Compound  Symmetry  Functional  Volume [Å³ per atom]
La7Pt20B8  I4/mmm  DFT-r2SCAN  16.7